Computed values

When OTeZr [P4/nmm] is calculated with r2SCAN+rVV10, the calculated minimum direct band gap is 1.12 eV.

When HgAuSF [C2/c] is calculated with hybrid DFT (HSE06), the calculated minimum direct band gap is 1.68 eV.